Computed values

When Zr₂HfS₆ (P3̄m1, no. 164) is calculated with r²SCAN+D3(BJ), the hole mass (harmonic mean over directions) is 0.788 m_e.

We ran rev-vdW-DF2 on Ge₂SbAsS₅ (P3m1, no. 156) and found that its hole mass (harmonic mean over directions) is 1.108 m_e.

We ran rev-vdW-DF2 on PCl₃ (R3̄, no. 148) (at 1 GPa) and found that its hole mass (harmonic mean over directions) is 1.685 m_e.

We ran DFT-PBE on Al₂ScLaO₆ (R32, no. 155) and found that its hole mass (harmonic mean over directions) is 1.010 m_e.

When In₂CaSe₄ (I4̄, no. 82) is calculated with AM05+U, the hole mass (harmonic mean over directions) is 1.020 m_e.

When Sn2GeSiO8 (Pmmm) is calculated with mBJ, the hole mass (harmonic mean over directions) is 2.149 m_e.

We ran LAK on ordered Hf₀.₂₅Zr₀.₇₅Se₂ (Amm2, no. 38) and found that its hole mass (harmonic mean over directions) is 0.347 m_e.

We ran DFT-PBE on Sn5S3Se2 (Imm2) (on the lattice of Pb5S3Se2) (remark: doubtful: the gap is so narrow that the bands may be inverted) and found that its hole mass (harmonic mean over directions) is 0.118 m_e.

When γ-Ca₂SiO₄ (Pnma, no. 62) (-1% biaxial strain in the (100) plane) is calculated with DFT-PBEsol, the hole mass (harmonic mean over directions) is 3.550 m_e, the energy relative to the unstrained cell is 1.635 meV/atom and the mean in-plane stress, positive in tension is -1.721 GPa.

When 21R-SiC (R3m, no. 160) (+1.5% uniaxial strain along [0001], other dimensions held) is calculated with GFN1-xTB (tight binding), the hole mass (harmonic mean over directions) is 1.041 m_e. In the lab, SiC (6H, P63mc) shows a hole mass of 1 m_e (p-type, Hall measurements).

When oldhamite (CaS) is calculated with optB88-vdW, the hole mass (harmonic mean over directions) is 0.502 m_e.

We ran DFT (r2SCAN) on Sn₃ZrS₈ (R3̄m, no. 166) and found that its hole mass (harmonic mean over directions) is 0.914 m_e, its shear modulus (Hill average) is 27.11 GPa, its Young's modulus (Hill average) is 67.21 GPa, its elastic constant C11 is 86.43 GPa and its elastic constant C12 is 25.27 GPa.